Simulation summary

[LAK on r2SCAN+rVV10 geometries] HfS2 (P-3m1) with Nb on 11.1% of the Hf sites (1.7×10²¹ cm⁻³), bulk layered crystal, periodic array of neutral dopants, at the undoped r2SCAN+rVV10 lattice, no spin-orbit coupling (remark: not checked against measurements; its carriers are neither clearly free nor bound): calculated mean energy of the second-lowest majority-spin impurity band in the gap (above the valence band edge) = 1.47 eV, calculated bottom of the second-lowest majority-spin impurity band in the gap (above the valence band edge) = 1.25 eV, calculated top of the second-lowest majority-spin impurity band in the gap (above the valence band edge) = 1.54 eV, filling of the second-lowest majority-spin impurity band in the gap = 0.0 %, share on Nb of the second-lowest majority-spin impurity band in the gap = 60 %, share on Nb's neighbors of the second-lowest majority-spin impurity band in the gap = 13 %
[r2SCAN on r2SCAN+rVV10 geometries] HfS2 (P-3m1) with V replacing 4.17% of the Hf atoms, i.e. 6.2×10²⁰ V atoms per cm³, layered bulk crystal, periodic neutral dopants, pristine r2SCAN+rVV10 cell, no SOC (remark: not checked against measurements): calculated mean energy of the second-lowest majority-spin impurity band in the gap (above the valence band edge) = 0.64 eV, calculated bottom of the second-lowest majority-spin impurity band in the gap (above the valence band edge) = 0.60 eV, calculated top of the second-lowest majority-spin impurity band in the gap (above the valence band edge) = 0.66 eV, filling of the second-lowest majority-spin impurity band in the gap = 0.0 %, share on V of the second-lowest majority-spin impurity band in the gap = 78 %, share on V's neighbors of the second-lowest majority-spin impurity band in the gap = 10 %